Simulation summary

We ran r2SCAN meta-GGA on Au2S2Y7 (space group No. 44) and found that its magnetization M is 0.28 Bohr magnetons per atom.
When O6PdY3 (space group No. 148) is calculated with r2SCAN meta-GGA, the magnetization M is 0.00 Bohr magnetons per atom.
When TTB-type CeK2Nb5O15 is calculated with r2SCAN+U, the magnetization M is 0.04 Bohr magnetons per atom.
We ran r2SCAN meta-GGA on GaMn4V (space group No. 12) and found that its magnetization M is 0.00 Bohr magnetons per atom.
We ran r2SCAN meta-GGA on Ac2Ca3O14Sb3 (space group No. 12) and found that its magnetization M is 0.05 Bohr magnetons per atom.
When C14 Laves phase Fe2Nb (space group No. 194) is calculated with r2SCAN meta-GGA, the magnetization M is 1.48 Bohr magnetons per atom.
When CoMn2O12P3 (space group No. 2) is calculated with r2SCAN+U, the magnetization M is 0.17 Bohr magnetons per atom.
When Al14Cu3S24 (space group No. 8) is calculated with r2SCAN meta-GGA, the magnetization M is 0.00 Bohr magnetons per atom.
When B4CuLu2O10 (space group No. 14) is calculated with r2SCAN+U, the magnetization M is 0.06 Bohr magnetons per atom.
When Ba2Cu2F11Fe (space group No. 145) is calculated with r2SCAN+U, the magnetization M is 0.00 Bohr magnetons per atom.
When Gd2O9W2 (space group No. 2) is calculated with r2SCAN meta-GGA, the magnetization M is 0.00 Bohr magnetons per atom.
When Cr4GaSe8Zn (space group No. 216) is calculated with r2SCAN meta-GGA, the magnetization M is 0.91 Bohr magnetons per atom.